Computed values

Q: What does transition-state theory on r²SCAN+rVV10 with PBEsol's prefactor give for a Mn monomer at a close-packed step on Rh(100) (remark: this method missed its lab check on barriers; the program warned about an electronic state; the slab's magnetism may be an artefact)?
A: The rate constant k(25 °C) per path for hops along the step's lower edge is 58000 s⁻¹, the rate constant k(100 °C) per path for hops along the step's lower edge is 2.2e+06 s⁻¹, the rate constant k(250 °C) per path for hops along the step's lower edge is 1.4e+08 s⁻¹ and the rate constant k(400 °C) per path for hops along the step's lower edge is 1.4e+09 s⁻¹.

Task: estimate the HSE06 result for the Si_Al defect in alpha-Al₂O₃ (net spin 1 μB at charge 0 and 0 μB at charge -1, in a metastable form at charge -1) (remark: one charge is never the lowest (negative U); such values missed their lab check).
Answer: free-to-bound emission linewidth at 0 K (hole capture in charge state -1) 0.86 eV

Q: What does r²SCAN on HSE06 geometries give for the Hg_Si defect in β-Si₃N₄ (P6₃/m) (charge -3, spin 1/2, about Cs symmetry, nucleus: N with 3 Si at 1.74 to 1.76 Å, 3.15 Å from the atom with the most spin) (remark: this charge is never the stable one; in a test radical the isotropic part was over 25% off the all-electron value)?
A: The ¹⁴N Fermi contact hyperfine constant is 6.90 MHz and the ¹⁴N anisotropic hyperfine constant b (A∥ = a + 2b) is 2.15 MHz.

Q: What does rev-vdW-DF2 give for an ordered monolayer of the amine C6H7N (R-NH2 → RNH2*, R = phenyl) on pristine (100) face of MgO (3.79 molecules per nm², 2 per cell) (remark: this kind of calculation missed its lab check)?
A: The d_SAM (top uncoated-surface atom to top adsorbate atom, excl. H) is 5.4 Å.

Task: estimate the PBEsol on HSE06 geometries result for Zr on Hf's site next to Zr on Hf's site in monoclinic HfO2 (P21/c) (charge -1, spin 1/2, about C1 symmetry, nucleus: Hf with 7 O at 2.03 to 2.25 Å, 3.35 Å from the atom with the most spin) (remark: hardly checked against measurements for such a metal; the isotropic part lacks core polarization).
Answer: isotropic hyperfine coupling constant of ¹⁷⁷Hf -4.29 MHz and ¹⁷⁷Hf dipolar HFC A_dip (A∥ = A_iso + 2A_dip) 1.13 MHz

Q: What does r²SCAN+rVV10 give for the band of the N-H stretch of weakly hydrogen-bonded NH bonded to three Ga (one mode per cell) at the reacting site after the step N-H* + SiMe3(NMe2) → N-SiMe3* + HNMe2 on GaN(10-10), with one NH2 on each top Ga and one H on each top N (1.0 nm² cell) (remark: not checked against measurements; the product may have lower forms)?
A: The per-cell infrared absorption intensity for light polarized normal to the surface is 4.1 km/mol.

Task: estimate the ωB97M-V with measured sublimation enthalpies and rev-vdW-DF2's formation energy of the solid result for the reaction Al(CH3CH(CH2)CH3)3(g) + 1/2 [Cu(iPr-amd)]2(g) → CuAl(s) + HiPr-amd(g) + 3 CH3C(CH2)CH3(g) + H2(g) (HiPr-amd: N,N'-diisopropylacetamidine, iPr-amd: N,N'-diisopropylacetamidinate) (remark: this method missed its lab check).
Answer: enthalpy of reaction at 298 K 1.05 eV

Q: What does HSE06-D3(BJ)//r²SCAN+rVV10 with a ωB97M-V cluster correction give for the etch step (*O)SiF3 + CH3F(g) → *OCH3 + SiF4(g) (CH3F breaking the last Si-O back bond; once the site has reacted with 1 HF) on F/SiO₂(0001) (α-quartz, F coverage 9.7 nm⁻²) (1.44 nm² cell) (remark: r2SCAN+rVV10 missed its lab check on barriers; a barrierless path may exist; a higher saddle may lie on the way; other bonds change too; the saddle covers only a later part of the step; the saddle covers only part of the step)?
A: The backward activation energy E_a,b (adsorbed products as reference) is 3.35 eV.

Task: estimate the PBEsol on HSE06 geometries result for the Ru_Zn defect in ZnO (charge 0, spin 2, about Cs symmetry, nucleus: O with 4 Zn at 1.96 to 1.98 Å, 5.0 Å from the atom with the most spin, mean of 4 alike) (remark: the sign means little, as η is near 1).
Answer: electric quadrupole interaction constant eQV_zz/h of O-17 0.21 MHz

Q: What does ωB97X-D3(BJ) give for the transition state for the gas-phase ligand-exchange reaction AlH₂(C₂H₅) + SiH₄ → AlH₃ + SiH₃CH₂CH₃ (singlet path)?
A: The imaginary frequency magnitude is 388 cm-1, the aluminum–silicon interatomic distance for the additional bond joining the reactants is 2.59 Å, the order of the additional aluminum-silicon bond between the two reacting species from Mayer analysis is 0.34 and the Σq_Hirshfeld (atoms of reactant 1) is 0.03 e.

Task: estimate the rev-vdW-DF2//r²SCAN+rVV10 result for the reaction 1/2 O2(g) → O(surface) on 4H-SiC(0001̄):H (one H per top C atom) following adsorption of 1.0 O per square nanometre (0.98 nm² cell) (remark: r2SCAN+rVV10 missed its lab check on metals; a rebuilt layer, which a real surface needn't reach; on the hexagonally stacked one of this polytype's two terraces).
Answer: mean reaction energy between zero coverage and this coverage -1.89 eV

Task: estimate the CCSD(T) with measured sublimation enthalpies result for the reaction Ru(CH2CHCHCH2)(PhEt)(g) + 4 HCHO(g) → Ru(s) + 6 C2H2(g) + 4 CO(g) + 6 H2(g) (PhEt: ethylbenzene).
Answer: enthalpy of reaction at 298 K 12.19 eV

Task: estimate the LAK ΔSCF on r²SCAN geometries result for an O atom (neighbours Zn at 1.97 Å (which has 4 O), Zn at 2.09 Å (5 O), In at 2.10 Å (5 O), In at 2.18 Å (6 O)) in a-InGaZnO (In:Ga:Zn = 2:1:2) (defect-free, quenched sample 7) (remark: not checked against measurements; a learned potential made the glass).
Answer: ΔE_B(O 1s) with respect to the pristine-film O average -0.47 eV

Q: What does harmonic transition-state theory on RPBE//rev-vdW-DF2 give for the reaction CH3NH* → CH3* + NH* on Al-terminated D023-ZrAl3(110)?
A: The log10 k_fwd (s⁻¹) at 200 °C is -7.9, the log10 k_fwd (s⁻¹) at 300 °C is -4.0, the log10 k_fwd (s⁻¹) at 400 °C is -1.3 and the log10 of the reverse reaction rate per site in s⁻¹ at unit coverages and 300 °C is -7.1.

Q: What does r²SCAN ΔSCF on r²SCAN+rVV10 geometries give for an F atom (bonded to La of the surface; accepting 3 H bonds from O) of reacted F2 (split into 2 × F (on La)) on hydroxylated hexagonal La2O3(0001), with 10.0 OH per nm² (coverage 0.83 per nm²) (remark: its lab check passed, but had no case like this; one of several forms of this termination; the surface is metastable, as it has a lower form; other products may be lower; a little less sure, as it converged slowly)?
A: The F 1s BE (vs. E_vac of the adsorbate-free surface, one-point calibration to experiment) is 686.59 eV.

Q: What does r2SCAN give for an additional Mn atom in F-doped silica glass (SiOF) with 7% F (charge +2, mean over cells' lowest sites) (remark: the glass is a bond-switching model)?
A: The Bader partial charge of manganese is 1.60 e and the total spin magnetic moment is 5 μB.

Task: estimate the optB88-vdW//rev-vdW-DF2 result for IrO(CH₂CHCHCH₂) on the (100) surface of iridium (remark: the same calculation in rev-vdW-DF2 missed its lab check; some starts fell apart, so it may be short-lived).
Answer: formation energy w.r.t. Ir(s) + CH₄(g) + H₂O(g) + H₂(g) 3.01 eV

Q: What does RPBE on rescaled r²SCAN geometries give for a suspended 0.81 nm diameter [110]-oriented nanowire of cubic Mo₃Al (Pm3̄n) (24 atoms per repeat, as Al6Mo18) (remark: functionals differ widely on its moments; its moments gain little, and may vanish with more k-points)?
A: The maximum atomic magnetic moment is 0.00 μB.

Q: What does HISS give for the Mo_Ge defect in rutile GeO₂ (net spin 1 μB at charge +1 and 2 μB at charge 0)?
A: The mass-weighted structural difference ΔQ = (Σ m_i ΔR_i²)^½ between charge states +1 and 0 is 0.88 amu^½ Å and the maximum ionic displacement between the +1 and 0 charge states is 0.06 Å.

Q: What does PBEsol give for Ti diffusion along the coincidence interface of Cu(111) with bcc Ta(110) (matched at 14:10 surface cells, rotated by 10.2°, Ta strained by 3.1% and -2.7%) (remark: the same calculation in r2SCAN missed its lab check; an idealized interface)?
A: The migration barrier of the Ti_Cu–V_Cu complex in the [1̄01] direction is 1.08 eV and the migration barrier of the Ti_Cu–V_Cu complex in the [12̄1] direction is 1.08 eV.

Task: estimate the RPBE//r²SCAN+rVV10 result for the reaction Ga(CF3COO)2* + F* → Ga vacancy + GaF(CF3COO)2(g) at a top Ga atom (originally bonded to 3 F and 2 O) on fluorine-passivated β-Ga₂O₃(010) with 11.6 fluorine atoms per nm² (1.37 nm² cell) (remark: not checked against measurements; the surface is metastable, as it has a lower form).
Answer: ΔE_des of the etch product 2.06 eV

Q: What does BEEF-vdW on rev-vdW-DF2 geometries give for an ordered monolayer of the phosphonic acid C7H9O3P (R-PO(OH)2 → RPO3H* + H*, R = benzyl, H* on a surface anion) on bare monoclinic ZrO2(-111) (remark: not checked against measurements; a small difference, which magnifies errors; at one density or more, a proton has passed between the heads, so the equation gives their average form; at one density or more, protons moved, so the layer isn't quite the equation's product)?
A: The ΔE per added molecule (2.25 → 4.51 molecules/nm², ΔE < 0 favorable) is -1.1 eV.

Task: estimate the optB88-vdW on rev-vdW-DF2 geometries result for an ordered monolayer of the carboxylic acid C12H22O2 (R-COOH → RCOO* + H*, R = undec-10-enyl, H* on a surface anion) on bare rutile SnO2(110) (2.33 molecules per nm², 1 per cell) (remark: not checked against measurements; sensitive to the slab's thickness).
Answer: monolayer formation energy per molecule from the uncoated substrate and the vapor (negative values favorable) -3.70 eV

Task: estimate the HSE06 on r²SCAN geometries result for an O atom (bonded to 2 In and 1 Zn; 3.96 Å from the defect) at an O vacancy holding one H (charge -1; as H on metal; the missing O was bonded to 2 In and 2 Zn; nearest metals Zn at 1.8 Å, Zn at 1.9 Å, In at 2.4 Å, In at 3.1 Å and Zn at 3.5 Å) in a-InGaZnO (In:Ga:Zn = 2:1:3) (remark: such values missed their lab check; a learned potential made the glass; the structure isn't a minimum in HSE06; it may ionize in a larger cell; metals trap two of the electrons, and in HSE06 such forms are almost never as stable as charge +1).
Answer: ¹⁷O quadrupolar coupling constant C_Q 4.48 MHz

Task: estimate the harmonic transition-state theory on RPBE//rev-vdW-DF2 result for B–Br bond cleavage in adsorbed BBr on Mo(111), leaving B* and Br* (remark: no saddle, as the path falls straight to the products; a reactant or product has no intact minimum).
Answer: log10 of the reverse reaction rate per site in s⁻¹ at unit coverages and 300 °C -31.6

Q: What does r2SCAN give for the Si_Y–Ge_Y pair in cubic Y₂O₃ (Ia3̄) (charge +2, C1 symmetry, local vibrational mode: the 3rd highest of 4 found about its light atoms) (remark: its lab check passed, but had no case like this)?
A: The wave number within the harmonic approximation is 763 cm-1, the harmonic frequency with the defect's ²⁸Si replaced by ³⁰Si is 752 cm-1 and the harmonic LVM frequency with one ¹⁶O located 1.69 Å from the defect Si replaced by ¹⁸O is 747 cm-1.

Q: What does r2SCAN give for a freestanding 2.28-nm-thick (112)-oriented thin film of tetragonal Al₃Ti (I4/mmm) (D022 structure, 10 atomic layers, 300 K, current along [11-1]) (remark: not checked against measurements; magnetic here, unlike the bulk, perhaps spuriously; functionals differ widely on its moments)?
A: The ballistic Landauer conductance per width is 10.1 G₀/nm, the ballistic Landauer conductance per cross-sectional area G/A is 0.342 ×10¹⁵ S/m², the ballistic conductance per unit area relative to bulk is 0.663, the conductivity normalised by its bulk value at the same constant τ is 0.428 and the relative contribution of the majority spin channel to the total ballistic conductance is 48 %.

Task: estimate the harmonic transition-state theory on r²SCAN+rVV10//rev-vdW-DF2 result for the reaction Ta(N(CH3)2)5(NH2)* → Ta(HN(CH3)2)(N(CH3)2)4(NH)* on N-terminated ε-TaN(10-11) (remark: the same calculation in rev-vdW-DF2 missed its lab check on barriers; only an estimate, as no saddle converged; further bonds break past the saddle).
Answer: log10 k_fwd (s⁻¹) at 200 °C -2.9, log10 k_fwd (s⁻¹) at 300 °C -0.2, log10 k_fwd (s⁻¹) at 400 °C 1.6 and log10(k_−1/s⁻¹), reverse step, T = 300 °C -1.2

Task: estimate the HSE06 on r²SCAN geometries result for Ge substituting for Si at the vacancy-type Frank partial dislocation in cubic Si (Fd3̄m) (Burgers vector 1/3⟨111⟩, line along ⟨110⟩, fault plane (111), core structure: 5/7 ring, with every atom fourfold, one defect per 15.4 Å of line) (remark: the same calculation in r2SCAN missed its lab check).
Answer: segregation energy to the dislocation for charge state 0, sign chosen so that positive means attraction 0.15 eV

Q: What does r²SCAN+SOC give for hexagonal ZrPtGa (P6̄2m) (remark: not checked against measurements; the lattice has imaginary phonons at 295 K in one or more functionals)?
A: The total Fermi surface area, summed over both spins is 11.0 Å⁻², the average carrier speed at the Fermi level is 5.70 ×10⁵ m/s and the density of states at the Fermi level is 0.213 states/(eV atom).

Q: What does HSE06 ΔSCF on r²SCAN+rVV10 geometries give for a Ta atom (in C8H19N2Ta; bonded to 2 N, and to 2 O of the surface) of the adsorbed product of the step O-H* + O-Ta(NtBu)(NEt2)2* → (O)2Ta(NtBu)(NEt2)* + HNEt2 (earlier: Ta(NtBu)(NEt2)3 binds at O-H and loses NEt2 as HNEt2) on amorphous Ta2O5 with 4.7 OH per nm² (coverage 0.79 per nm²) (remark: its lab check passed, but had no case like this; one small patch, and a learned potential made the glass; the surface is metastable, as it has a lower form; its calibration, in a metal, may not carry over; the product may have lower forms; less sure for a transition metal in a compound)?
A: The Ta 4f7/2 BE (vs. E_vac of the adsorbate-free surface, one-point calibration to experiment) is 28.88 eV.

Task: estimate the r²SCAN molecular dynamics result for one impact of a neutral 5 eV Cl atom on bare a-InGaZnO₄ surface (incident along the normal, aimed at a point 0.1 Å from the highest In atom, on a line that passes 1.69 Å from O at the top and 0.10 Å from In 1.2 Å below the top, slab at 0 K, depths below the host's highest atom, negative above it) (remark: one trajectory, not a mean; a learned potential made the glass).
Answer: projectile kinetic energy at 1.3 fs 5.17 eV, projectile kinetic energy at 13.1 fs 5.37 eV, projectile kinetic energy at 24.6 fs 5.56 eV, projectile kinetic energy at 36.4 fs 4.40 eV, projectile kinetic energy at 47.5 fs 0.31 eV and projectile kinetic energy at 64.3 fs 1.41 eV